Calculated properties

| formula | space group | theory | formation energy [eV per atom] | lab value |
|---|---|---|---|---|
| SbP$_{8}$ | P$\bar{1}$ | r2SCAN+rVV10 | 0.01 | - |
| RbHf$_{7}$N$_{8}$ | P$\bar{3}$m1 | r2SCAN | -1.75 | - |
| BeB$_{12}$H$_{12}$ | R$\bar{3}$ | r2SCAN | -0.21 | - |
| BiS$_{2}$ | P2$_{1}$/c | r2SCAN+rVV10 | -0.32 | - |
| MgBe$_{2}$Te$_{2}$Se | P3m1 | r2SCAN+rVV10 | -0.77 | - |
| CsZr$_{8}$W$_{44}$Bi$_{8}$ | P4/mmm | PBEsol | -0.06 | - |
| SrCa$_{3}$Se$_{4}$ | R$\bar{3}$m | r2SCAN+rVV10 | -2.34 | - |
| BiZr$_{31}$O$_{64}$ | Amm2 | r2SCAN | -3.63 | - |
| Ni$_{6}$CdSnN$_{2}$ | Fm$\bar{3}$m | r2SCAN | -0.09 | - |
| ZnSc2O4 | Fd-3m | r2SCAN0 | -3.27 | - |
| NiSi$_{3}$ | R$\bar{3}$m | r2SCAN | -0.20 | - |
| GeAs$_{2}$O$_{7}$ | P2$_{1}$ | r2SCAN+rVV10 | -1.44 | - |
| LiBa$_{2}$AgSe$_{2}$F$_{2}$ | P$\bar{4}$m2 | HSE06 | -2.43 | - |
| MgZn$_{4}$TeO$_{8}$ | P4$_{3}$2$_{1}$2 | HSE06 | -1.60 | - |
| AgGaOS | P2$_{1}$/c | HSE06 | -0.97 | - |
| Ba$_{5}$Ag$_{6}$C$_{32}$ | P2/m | r2SCAN+rVV10 | -0.09 | - |
| KNiZnGa$_{4}$ | P4/mmm | r2SCAN | -0.07 | - |
| VO(PO$_{4}$) | P4/n | r2SCAN | -2.43 | VO(PO4) (phase not stated): formation enthalpy -1658.5 kJ/mol (298 K) |
| Cs12HfSiTe2F16 | Cmmm | r2SCAN+rVV10 | -3.00 | - |
| Ag$_{4}$TiGe$_{3}$Te$_{8}$ | R$\bar{3}$m | r2SCAN | -0.15 | - |
| OsSbP | Pmn21 | r2SCAN | -0.28 | - |
| Cr2GeC MAX phase | P63/mmc | PBEsol | -0.16 | - |
| AgZn$_{2}$GaTe$_{4}$ | I$\bar{4}$2m | r2SCAN+rVV10 | -0.41 | - |
| Ba$_{2}$FeS$_{4}$ | Pnma | r2SCAN+rVV10 | -1.62 | - |